Computed values

crystal & space group & functional & result \\
\hline
orthorhombic La₃InTe₂ (lanthanum indium telluride) & Immm & r2SCAN+rVV10 & ε″ (interband, 3 eV) 5.4; ε″ (interband, 5 eV) 7.3 \\
orthorhombic BaSrPd₃P₃ (barium strontium palladium phosphide) & Immm & r²SCAN & ε″ (interband, 0.5 eV) 31; ε″ (interband, 0.75 eV) 20; ε″ (interband, 1 eV) 15; ε″ (interband, 1.25 eV) 13; ε″ (interband, 1.5 eV) 12; ε″ (interband, 2 eV) 8.5 \\
orthorhombic HfTi₂P (hafnium titanium phosphide) & Cmcm & r²SCAN & ε″ (interband, 0.5 eV) 34; ε″ (interband, 0.75 eV) 37; ε″ (interband, 1 eV) 35; ε″ (interband, 1.25 eV) 29; ε″ (interband, 1.5 eV) 28; ε″ (interband, 2 eV) 19 \\
TaCrCo & Imma & r²SCAN & ε″ (interband, 3 eV) 22; ε″ (interband, 5 eV) 11 \\
tetragonal intermetallic Sr₃MgGa₂ & P4/mmm & r²SCAN & ε″ (interband, 3 eV) 5.2; ε″ (interband, 5 eV) 3.6 \\
monoclinic Sb₂As & C2/m & r2SCAN+rVV10 & ε″ (interband, 3 eV) 7.0; ε″ (interband, 5 eV) 2.0 \\
tetragonal La₅AsS₄ & I4/mmm & r2SCAN+rVV10 & ε″ (interband, 0.5 eV) 20; ε″ (interband, 0.75 eV) 4.7; ε″ (interband, 1 eV) 2.9; ε″ (interband, 1.25 eV) 1.7; ε″ (interband, 1.5 eV) 1.5; ε″ (interband, 2 eV) 2.2 \\
HfZr2NbN & P4/mmm & r²SCAN & ε″ (interband, 3 eV) 17; ε″ (interband, 5 eV) 8.9 \\
K2TlTeS & P21/m & r2SCAN+rVV10 & ε″ (interband, 0.5 eV) 0.33; ε″ (interband, 0.75 eV) 1.5; ε″ (interband, 1 eV) 0.01; ε″ (interband, 1.25 eV) 0.03; ε″ (interband, 1.5 eV) 0.46; ε″ (interband, 2 eV) 1.3 \\
hexagonal intermetallic LaNiRh & P6̄m2 & r²SCAN & ε″ (interband, 3 eV) 18; ε″ (interband, 5 eV) 7.4 \\
cubic Pd₄InSe₈ (palladium indium selenide) & F4̄3m & r²SCAN & ε″ (interband, 0.5 eV) 23; ε″ (interband, 0.75 eV) 29; ε″ (interband, 1 eV) 15; ε″ (interband, 1.25 eV) 13; ε″ (interband, 1.5 eV) 6.5; ε″ (interband, 2 eV) 15 \\
Mg2Ni3Si & P63/mmc & r²SCAN & ε″ (interband, 0.5 eV) 122; ε″ (interband, 0.75 eV) 72; ε″ (interband, 1 eV) 47; ε″ (interband, 1.25 eV) 32; ε″ (interband, 1.5 eV) 22; ε″ (interband, 2 eV) 16 \\
Hg2TeSe & P-4m2 & r2SCAN+rVV10 & ε″ (interband, 0.5 eV) 4.8; ε″ (interband, 0.75 eV) 4.6; ε″ (interband, 1 eV) 4.6; ε″ (interband, 1.25 eV) 4.8; ε″ (interband, 1.5 eV) 5.6; ε″ (interband, 2 eV) 9.4 \\
monoclinic NiPtP (nickel platinum phosphide) & P2₁/m & r²SCAN & ε″ (interband, 3 eV) 15; ε″ (interband, 5 eV) 8.2 \\
ScNbCu & P4/nmm & r²SCAN & ε″ (interband, 3 eV) 18; ε″ (interband, 5 eV) 10 \\
tetragonal SrCu₃Ge (strontium copper germanide) & P4/nmm & r²SCAN & ε″ (interband, 0.5 eV) 19; ε″ (interband, 0.75 eV) 13; ε″ (interband, 1 eV) 21; ε″ (interband, 1.25 eV) 25; ε″ (interband, 1.5 eV) 20; ε″ (interband, 2 eV) 16 \\
tetragonal intermetallic LaPd₂Sn₂ & P4/nmm & r²SCAN & ε″ (interband, 0.5 eV) 61; ε″ (interband, 0.75 eV) 34; ε″ (interband, 1 eV) 21; ε″ (interband, 1.25 eV) 19; ε″ (interband, 1.5 eV) 16; ε″ (interband, 2 eV) 13 \\
monoclinic intermetallic Ca₃Cu₂In₄ & C2/m & r²SCAN & ε″ (interband, 3 eV) 9.8; ε″ (interband, 5 eV) 4.7 \\
monoclinic Sr₃Al₂Ge₄ (strontium aluminum germanide) & C2/m & r²SCAN & ε″ (interband, 3 eV) 12; ε″ (interband, 5 eV) 6.6 \\
tetragonal YAg₂Si₂ (yttrium silver silicide) & I4/mmm & r²SCAN & ε″ (interband, 0.5 eV) 9.0; ε″ (interband, 0.75 eV) 40; ε″ (interband, 1 eV) 36; ε″ (interband, 1.25 eV) 19; ε″ (interband, 1.5 eV) 16; ε″ (interband, 2 eV) 15 \\
trigonal intermetallic Ba₃SrMg₈ & P3m1 & r²SCAN & ε″ (interband, 0.5 eV) 79; ε″ (interband, 0.75 eV) 65; ε″ (interband, 1 eV) 44; ε″ (interband, 1.25 eV) 30; ε″ (interband, 1.5 eV) 17; ε″ (interband, 2 eV) 8.0 \\
tetragonal Ba₅GeSi₂ & I4/mcm & r²SCAN & ε″ (interband, 3 eV) 9.7; ε″ (interband, 5 eV) 5.6 \\
cubic intermetallic ScFe₄Sn & F4̄3m & r²SCAN & ε″ (interband, 0.5 eV) 92; ε″ (interband, 0.75 eV) 57; ε″ (interband, 1 eV) 31; ε″ (interband, 1.25 eV) 20; ε″ (interband, 1.5 eV) 24; ε″ (interband, 2 eV) 27 \\
hexagonal YPd₆Ge₄ (yttrium palladium germanide) & P6̄m2 & r²SCAN & ε″ (interband, 0.5 eV) 55; ε″ (interband, 0.75 eV) 49; ε″ (interband, 1 eV) 34; ε″ (interband, 1.25 eV) 24; ε″ (interband, 1.5 eV) 22; ε″ (interband, 2 eV) 19 \\
cubic NiAsSe & P2₁3 & r²SCAN & ε″ (interband, 3 eV) 24; ε″ (interband, 5 eV) 8.2 \\
cubic BaSi₆ (barium silicide) & Im3̄m & r²SCAN & ε″ (interband, 3 eV) 33; ε″ (interband, 5 eV) 9.7 \\
La2Pd5Au12 & R-3m & r²SCAN & ε″ (interband, 0.5 eV) 59; ε″ (interband, 0.75 eV) 36; ε″ (interband, 1 eV) 29; ε″ (interband, 1.25 eV) 25; ε″ (interband, 1.5 eV) 25; ε″ (interband, 2 eV) 19 \\
tetragonal intermetallic ScZr₄Ru₅ & P4/mmm & r²SCAN & ε″ (interband, 3 eV) 20; ε″ (interband, 5 eV) 13 \\
hexagonal Ca₇Mg₆Si₁₄ (calcium magnesium silicide) & P6/mmm & r²SCAN & ε″ (interband, 3 eV) 17; ε″ (interband, 5 eV) 6.8 \\
hexagonal SnNbSe₂ (tin niobium selenide) & P6̄m2 & r²SCAN & ε″ (interband, 0.5 eV) 25; ε″ (interband, 0.75 eV) 11; ε″ (interband, 1 eV) 13; ε″ (interband, 1.25 eV) 8.6; ε″ (interband, 1.5 eV) 12; ε″ (interband, 2 eV) 11 \\
rhombohedral intermetallic Ta₆V₇ & R3̄m & r²SCAN & ε″ (interband, 0.5 eV) 88; ε″ (interband, 0.75 eV) 56; ε″ (interband, 1 eV) 48; ε″ (interband, 1.25 eV) 44; ε″ (interband, 1.5 eV) 42; ε″ (interband, 2 eV) 32 \\
tetragonal intermetallic Ti₂WIn & P4/mmm & r²SCAN & ε″ (interband, 3 eV) 19; ε″ (interband, 5 eV) 14 \\